Calculated properties

According to rev-vdW-DF2, the reaction Al(N(CH3)2)3* + ZrCp2Cl2* → Al(N(CH3)2)3Cl* + ZrCp2Cl* on Al-terminated D023-ZrAl3(110) has a Zr-Cl bond length in the transition state (breaking bond) of 3.95 Å, an Al···Cl distance in the TS geometry (bond making) of 2.85 Å, a magnitude of the imaginary frequency at the transition state in the rigid-slab approximation of 55 1/cm, a net QTAIM charge on the adsorbate in the transition state of -1.51 e and a change in forward activation energy on including zero-point energy of -0.01 eV.